DFT results

compound, case, method, remark, ⁷¹Ga quadrupole coupling constant (C_Q) [MHz]
underdense amorphous InGaZnO₄ of density 4.75 g/cm³, "Ga atom (bonded to 4 O; 2.41 Å from the defect) at interstitial H (charge -1; as a hydroxyl; nearest metals Ga at 2.4 Å, Zn at 2.5 Å, In at 2.5 Å, Zn at 3.0 Å and In at 3.0 Å)", LAK on r²SCAN geometries, "such values missed their lab check; a learned potential made the glass; it may ionize in a larger cell; metals trap two of the electrons, and in HSE06 such forms are almost never as stable as charge +1; the sign means little, as η is near 1", -24.2